DFT results

Crystal, Symmetry, Theory, Remark, Formation enthalpy [eV atom⁻¹]
tetragonal MoGaO4F, P4/nmm, SOGGA, -, -2.0
trigonal La3GeTe2, P-3m1, PET-OMAD-S (machine-learned potential), -, -1.2
monoclinic Al2Cd3ZnSr2Si2, C2, PET-OMat-S (machine-learned potential), -, -0.2
tetragonal TaScP, P4/nmm, DFT (PBEsol), -, -1.0
orthorhombic LiRbI2, Cmcm, rSCAN, -, -1.7
Sn4SiGe5, Imm2, SevenNet-l3i5 (machine-learned potential), -, 0.0
Ba2LaBiO6, Fm-3m, hybrid DFT (HSE06), doubtful: it includes the strain energy of another functional's geometry, -2.4
tetragonal Ga7As5Sb2, I-4m2, PET-OMat-S (machine-learned potential), -, -0.3
BaRh2Sb, R-3m, optB88-vdW, -, -0.5
monoclinic InTlRb2Br4, P2/m, optB88-vdW, -, -1.6
tetragonal Al2AgCuO4, I-4, hybrid DFT (HSE06), -, -2.0
trigonal HfN2O6F2, P-3m1, SevenNet-l3i5+D3(BJ) (machine-learned potential), doubtful: it relaxed to a cell whose proportions differ from the given one's by over 8%, -1.1